Computed values

## p(2×1)-O/Mo(110) (0.5 ML, threefold hollow), surface Mo atom (bonded to O, H and 10 Mo, and to N of the adsorbate; 1.1 Å below the adsorbate-free surface's top heavy atom) beside the adsorbed product of the step N2H4 → NHNH2* + H* (N2H4 dissociates at a bond to H), coverage 0.89 per nm²
r2SCAN ΔSCF on r2SCAN+rVV10 geometries results
remark: the product may have lower forms
BE(Mo 3d5/2) relative to the Fermi edge with single-line experimental calibration: 228.24 eV
ΔBE(Mo 3d5/2) vs. the substrate peak: 0.34 eV
initial-state component of the Mo 3d5/2 binding energy shift with respect to the substrate line: 0.46 eV
final-state contribution to the Mo 3d5/2 core-level shift relative to the substrate peak: -0.12 eV